compound; case; theory; final PKA displacement [Å]
InGaZnO4 (indium gallium zinc oxide); O primary knock-on atom (PKA), layered, Ga/Zn-ordered structure, axes b < a < c, bonded to 2 Ga and 2 Zn, 182-atom cell at 0 K, kicked about 3° off [010], 33° from pointing at a bonded neighbour, on a line that passes 0.2 Å from the O atom 3.3 Å ahead, one trajectory after a recoil of 17.2 eV; r2SCAN molecular dynamics; 3.7